Simulation summary

- palmierite-type Nb₂Ba₃O₈ (R-3m): r²SCAN formation energy from the elements -3.2 eV per atom
- D022-Ga₃Ti: PBEsol formation energy from the elements -0.4 eV per atom